At the r2SCAN meta-GGA level, RuLaAsO (P4/nmm, no. 129) shows an average QTAIM charge of La of 2.01 e, an average QTAIM charge of Ru of -0.20 e, an average QTAIM charge of As of -0.46 e and an average QTAIM charge of O of -1.35 e. At the r2SCAN meta-GGA level, Sr2BiZnO5 (Cmc21) shows an elastic tensor component C44 of 47.7 GPa, an elastic tensor component C55 of 40.8 GPa and an elastic tensor component C66 of 50.6 GPa.